{"compound": "amorphous gallium-zinc oxide (2:1 Ga:Zn)", "system": "Ga atom (bonded to 4 O; 3.85 Å from the defect) at an O vacancy holding one H (charge -1; as H on metal; the missing O was bonded to 2 Ga and 1 Zn; nearest metals Ga at 1.8 Å, Ga at 1.9 Å, Ga at 3.1 Å, Ga at 3.1 Å and Zn at 3.3 Å)", "method": "r²SCAN", "remark": "not checked against measurements; a learned potential made the glass; metals trap two of the electrons; without the cell's charged background, about 0.2 eV higher per unit of positive charge; with the core hole its sign may differ", "initial-state ΔBE(Ga 1s) vs. the Ga mean in the defect-free film [eV]": 0.34, "initial-state Ga 1s core-level binding energy shift relative to the same atom in the defect-free structure [eV]": 0.15}
{"compound": "hydroxylated tetragonal SrTiO3(001), SrO-terminated, with 3.3 OH bridging two Sr and 3.3 lattice OH per nm²", "system": "etch step HCl(g) → Cl (on 2 Sr) + H (on 1 OH), with the surface's Sr-O parted (HCl splitting its H-Cl bond, starting over Sr and O), 1.21 nm² supercell", "method": "rev-vdW-DF2//r²SCAN+rVV10", "remark": "not checked against measurements; the surface is metastable, as it has a lower form", "reaction energy relative to the separated reactants [eV]": -1.57, "reaction energy ΔE for the same dissociation step (most stable product found relative to the isolated reactants, possibly bonded differently than in the equation) [eV]": -1.92}
{"compound": "ZnSe", "system": "substitutional silicon on the selenium site (SiSe), neutral defect with 2 unpaired electrons, concentration 1 × 10²⁰ cm⁻³", "method": "r²SCAN + T-matrix and Boltzmann transport", "remark": "this method missed its lab check; leaves out scattering by the defect's spin or reorientation; rough, as its electronic state depends on the k-points", "suppression of the phonon thermal conductivity at 300 K [%]": 50, "increase in inverse thermal conductivity at 300 K [m K/kW]": 55}
{"compound": "Si₂Ge≡Ge• centre near the SiO2/relaxed Si0.75Ge0.25(001) interface", "system": "0.9 Å into the Si0.75Ge0.25 from interface 1, total charge 0, reaction: Ge• + H2O → Ge-OH + H", "method": "r²SCAN+rVV10 + transition-state theory with a kT/h prefactor", "remark": "one path at one site in one model; the released atom ends up bonded, not free; not checked against measurements", "log10 kf (kf in s⁻¹, ZPE-corrected) at 125 °C": 5.5, "log10 kf (kf in s⁻¹, ZPE-corrected) at 400 °C": 8.7, "log10 of the backward rate constant in s⁻¹, including ZPE correction, at 125 °C": 5.2, "log10 of the backward rate constant in s⁻¹, including ZPE correction, at 400 °C": 8.6}
{"compound": "clean Al(111)", "system": "ordered monolayer of the carboxylic acid C13H10O2 (R-COOH → RCOO* + ½ H2, R = biphenyl-4-yl), Γ = 3.63 molecules nm⁻², 1/cell", "method": "optB88-vdW on rev-vdW-DF2 geometries", "remark": "not checked against measurements; noisy by about 0.05 eV", "WF of the uncoated surface [eV]": 4.22}
{"compound": "the gas-phase dissociative ionization e⁻ + Ir(NMe2)3 → Ir(NMe2)2 + NMe2⁺ (rearranged) + 2 e⁻", "method": "PBE0-D3(BJ)//ωB97X-D3(BJ)", "remark": "not checked against measurements", "thermochemical threshold Eth(0 K) [eV]": 8.84}
{"compound": "AlN", "system": "substitutional oxygen on the nitrogen site next to substitutional calcium on the aluminum site (ON–CaAl), q = 0", "method": "r²SCAN", "Al Bader charge (mean of 2 atoms, 2.3 Å from defect centre) [e]": 2.41, "Bader effective charge of an individual Al atom at a distance of 2.4 Å from the defect center [e]": 2.41, "Bader charge on a single N atom at 2.8 Å from the defect centre, the lower of 2 distinct values there [e]": -2.40, "3-atom average QTAIM charge for the higher-valued of 2 kinds of N site 2.8 Å from the defect centre [e]": -2.31, "N Bader charge (mean of 2 atoms, 3.2 Å from defect centre) [e]": -2.40, "Bader effective charge of an individual Al atom at a distance of 3.3 Å from the defect center [e]": 2.40}
{"compound": "isolated Nb adatom on Mo(211)", "method": "transition-state theory on r²SCAN+rVV10", "remark": "this method missed its lab check on barriers; the slab's magnetism may be an artefact", "per-path rate constant for hopping in the lowest-barrier direction at 25 °C [s⁻¹]": 9100, "per-path rate constant for hopping in the lowest-barrier direction at 100 °C [s⁻¹]": 460000, "per-path rate constant for hopping in the lowest-barrier direction at 250 °C [s⁻¹]": 4e+07, "per-path rate constant for hopping in the lowest-barrier direction at 400 °C [s⁻¹]": 4.7e+08}
{"compound": "α-cristobalite SiO2(101) slab with 4.9 single Si–OH groups per square nanometer of surface", "system": "reaction O-P(NMe2)2* + H2O → O-P(NMe2)(OH)* + HNMe2 (co-reactant's ligand exchange; following O-H* + P(NMe2)3 → O-P(NMe2)2* + HNMe2; the grafted P is bonded to one O of the surface), cell area 1.63 nm²", "method": "transition-state theory on HSE06-D3(BJ)//r²SCAN+rVV10 with a CCSD(T) cluster correction", "remark": "r2SCAN+rVV10 missed its lab check on barriers; a higher saddle may lie on the way; a lower path may exist", "log10(k/s⁻¹) from the adsorbed state at 300 °C": -3.1, "log10(k/s⁻¹) from the adsorbed state at 400 °C": -0.6}
{"compound": "indium interstitial in amorphous Zr2Al2O7", "system": "EF = E_CBM − Eg/2", "method": "PBEsol on r²SCAN geometries", "remark": "not checked against measurements; a learned potential made the glass", "charge state with the lowest formation energy [e]": 3}
{"compound": "NH2 adsorbed on Rh(211) with a precoverage of 9.4 NH nm⁻²", "system": "supercell area of 1.07 nm²", "method": "rev-vdW-DF2", "total net Bader charge summed over the adsorbate atoms [e]": -0.26, "ΔΦ_ads [eV]": -0.27, "maximum harmonic vibrational wavenumber of the adsorbate [cm⁻¹]": 3414}
{"compound": "Ir(111) with 8.8 F per nm² on its terrace", "system": "etch step *IrF5 + *F → IrF6(g) (the Ir is an adatom, and takes F from the terrace), 1.02 nm² cell", "method": "rev-vdW-DF2//r²SCAN+rVV10", "remark": "not checked against measurements", "E_rxn to the adsorbed product (lowest-energy configuration found) [eV]": 0.57}